## LaMg₂Bi₂ (Cmcm)
r2SCAN+rVV10 results
L* value: 79
a* value: -2
b*: 1
metric chroma C*ab: 3

## Hf₅Rh₆Pd (Immm)
r2SCAN meta-GGA results
L* value: 73
a* value: 1
b*: 2
metric chroma C*ab: 2

## WIrPt (Imm2)
r2SCAN meta-GGA results
L* value: 81
a* value: -1
b*: -2
metric chroma C*ab: 2

## Li₂MgHg₄Cd (R3̄m)
r2SCAN meta-GGA results
L* value: 92
a* value: -1
b*: -3
metric chroma C*ab: 3

## La₆CoRu₂Au (R3)
r2SCAN meta-GGA results
L* value: 79
a* value: 0.00
b*: 0.00
metric chroma C*ab: 0.00

## Sc₂TiCu (P4/mmm)
r2SCAN meta-GGA results
L* value: 79
a* value: -2
b*: 8
metric chroma C*ab: 8

## LaNiIrAs₂ (P4/nmm)
r2SCAN meta-GGA results
L* value: 67
a* value: 6
b*: -3
metric chroma C*ab: 7

## La₂Ru₂Ge₂C (C2/m)
r2SCAN meta-GGA results
L* value: 73
a* value: -1
b*: 3
metric chroma C*ab: 3

## Ca₃Au₂Sn₃ (Cmcm)
r2SCAN meta-GGA results
L* value: 77
a* value: -1
b*: -2
metric chroma C*ab: 3

## antiperovskite Mn3AgN (Pm-3m)
r2SCAN meta-GGA results
L* value: 73
a* value: 4
b*: -1
metric chroma C*ab: 4

## Bi5Se8 (F-43m)
r2SCAN+rVV10 results
L* value: 67
a* value: 4
b*: -8
metric chroma C*ab: 9

## PdPt₂Sn₄ (C2/m)
r2SCAN meta-GGA results
L* value: 82
a* value: -2
b*: 5
metric chroma C*ab: 6

## Ir₂Al₈Ge (C2/m)
r2SCAN meta-GGA results
L* value: 79
a* value: 0.00
b*: -3
metric chroma C*ab: 3

## Y₂Ni₃Ge₂ (C2/m)
r2SCAN meta-GGA results
L* value: 77
a* value: -4
b*: 9
metric chroma C*ab: 10

## Sc₂CoAl₈ (P4/mmm)
r2SCAN meta-GGA results
L* value: 80
a* value: -1
b*: 1
metric chroma C*ab: 2

## Mo₃Zn₂N (P4₁32)
r2SCAN meta-GGA results
L* value: 78
a* value: 1
b*: 2
metric chroma C*ab: 2